Simulation summary

Formula, Symmetry, Method, λ at the reflectance dip [nm], Reflectivity at the dip wavelength [%]
orthorhombic YZnIn, Imm2, DFT (r2SCAN), 450, 45
CaNi5Ga7, Imm2, DFT (r2SCAN), 440, 47
tetragonal Hf2MoAu, P4/mmm, DFT (r2SCAN), 580, 46
Sr2BiS4, Pbam, r²SCAN+rVV10, 620, 12
rhombohedral BaYS2, R3m, r²SCAN+rVV10, 550, 5
rhombohedral MgCo2Sn4, R-3m, DFT (r2SCAN), 430, 46
tetragonal TmMgSn, I4/mmm, DFT (r2SCAN), 660, 43
Ca6AgGa, I4/mmm, DFT (r2SCAN), 400, 36
monoclinic NiPdS4, C2/c, r²SCAN+rVV10, 550, 30
tetragonal Sc2MnPdC, P4/mmm, DFT (r2SCAN), 480, 37
LaYRh2Ge4, Immm, DFT (r2SCAN), 600, 44
tetragonal Sc2Rh4Ir2B, I4/mmm, DFT (r2SCAN), 600, 44